{"formula": "tetragonal ScPd2", "sg": "I4/mmm", "xc": "r²SCAN", "net spin moment [μ_B/atom]": 0.0}